Simulation summary

formula, space group, method, calculated band gap E_g [eV]
TiPt6In2, "P-3m1, No. 164", r2SCAN, 0.0